Computed values

With PET-OMat-S (machine-learned potential), we obtain for a (111)-oriented surface of antifluorite Be2B (film thickness 15.8 Å) a surface energy of 1.5 J/m².